First-principles data

Crystal & System & Method & Remark & Atoms-in-molecules (AIM) charge on the Si undergoing attack [e] & Bader charge of the leaving oxygen [e] & Bader charge q of the O from the incoming molecule [e] & AIM charge on the hydrogen atom being transferred [e] \\
\hline
borophosphosilicate glass (Si28B6P4O75, B:P:Si = 3:2:14) & reaction Si-O + CH3OH → Si-OCH3 + H-O of one molecule with one Si-O bond, at one 1.63 Å bond picked for a low transition state, with the attacked Si bonded to 4 O, and the leaving O to 1 P and 1 Si at an angle of 151° to the bond, at the transition state & r2SCAN+rVV10 & the glass is a bond-switching model & 3.26 & -1.52 & -1.34 & 0.68 \\